Computed values

cobalt disilicide (CoSi2) (Fm-3m, cubic), decohesion at a (111) layer of sulfur atoms substituting for silicon, fluorite-type structure, 2.05 S per nm² or 1 per 4 primitive cells of the plane, neutral cell, cut between atomic planes 1.53 Å apart, with Si outermost on both sides by RPBE on rescaled r²SCAN geometries (remark: not checked against measurements) → change in the rigid work of separation per S atom (from the pure crystal's) -1.80 eV, peak traction (in rigid separation, estimated at r2SCAN's peak opening) 21.7 GPa, relative change in the peak traction (from the pure crystal's, estimated at r2SCAN's peak opening) -13.7 %